ordered Mo0.5W0.5O3 (P1, No. 1) by HSE06 hybrid DFT (remark: doubtful: it includes the strain energy of another functional's geometry) → mixing enthalpy with respect to Cc MoO3 and Cc WO3 0.287 meV per atom